Simulation summary

Within rVV10, PtPd<sub>4</sub>Mn (C2/m, No. 12) ((001)-plane biaxial strain: +3%) is found to have a magnetic moment of 0.0 μB per atom.
Within LDA, VTe<sub>2</sub> (R3m, No. 160) (remark: doubtful: differences from other cells or methods may come from unequal k-meshes, smearings or other settings) is found to have a magnetic moment of 0.2 μB per atom.
Within BLYP, Mn<sub>3</sub>NP (Cmcm, No. 63) is found to have a magnetic moment of 1.1 μB per atom.
Within r2SCAN, CuCo<sub>2</sub> (P2/m, No. 10) is found to have a magnetic moment of 1.2 μB per atom.
Within r²SCAN+SOC, VLuF<sub>6</sub> (Fm-3m, No. 225) is found to have a magnetic moment of 0.2 μB per atom.
AlCuF<sub>6</sub> (R-3, No. 148) was studied in HSE06, where its magnetic moment equals 0.2 μB per atom.
Within r2SCAN, FeMnGe<sub>2</sub> (Cmmm, No. 65) is found to have a magnetic moment of 0.9 μB per atom.
Within rVV10, Ni<sub>2</sub>PtCo<sub>3</sub>FeMn (P2/m, No. 10) is found to have a magnetic moment of 1.4 μB per atom.
Cr5Al2C3 (R-3m) was studied in BEEF-vdW, where its magnetic moment equals 0.4 μB per atom.
Within r2SCAN, Ni<sub>2</sub>Ir<sub>3</sub>Fe (Cmmm, No. 65) (fixed FeCo<sub>3</sub>Ni<sub>2</sub> cell) is found to have a magnetic moment of 0.5 μB per atom.
alpha-MnSO<sub>4</sub> ((001)-plane biaxial strain: -1.2%) was studied in PBEsol+U, where its magnetic moment equals 0.8 μB per atom.
CrAs<sub>2</sub>Se<sub>6</sub> (R3, No. 146) ((0001)-plane biaxial strain: +1.6%) was studied in LDA (remark: doubtful: the run may have ended in a false, metastable or unconverged electronic or spin state), where its magnetic moment equals 0.0 μB per atom.